Calculated properties

According to HSE, Ru3Pd4 [No. 12] has a density of states N(E) averaged over approximately EF ± 0.4 eV of 0.868 states/eV per atom.
According to r²SCAN, Zn substituting for Si (4-fold site) in La2Pt4InSi3 [C222] (1 in 9) has a density of states N(E) averaged over approximately EF ± 0.4 eV of 0.496 states/eV per atom.
According to r2SCAN+rVV10, NbVFe2 [No. 123] (remark: doubtful) has a density of states N(E) averaged over approximately EF ± 0.4 eV of 0.809 states/eV per atom, an electron spin polarization in an energy window around EF of 17.36 % and a largest atomic spin magnetic moment of 2.234 μ_B.
According to r²SCAN, HfZrCN [P3m1] has a density of states N(E) averaged over approximately EF ± 0.4 eV of 0.220 states/eV per atom.
At the HSE level, a neutral Pt vacancy in PtAl4Si [No. 123] (24-atom cell) shows a density of states N(E) averaged over approximately EF ± 0.4 eV of 0.304 states/eV per atom.
At the GGA-PBEsol level, La6PtSe3S2 [No. 2] shows a density of states N(E) averaged over approximately EF ± 0.4 eV of 0.600 states/eV per atom.
According to BEEF-vdW, a neutral N vacancy (site 1 of 3) in HfZr5N6 [P-6m2] (48-atom cell) has a density of states N(E) averaged over approximately EF ± 0.4 eV of 0.297 states/eV per atom.
According to GGA-PBEsol, V15W [No. 65] has a density of states N(E) averaged over approximately EF ± 0.4 eV of 1.538 states/eV per atom.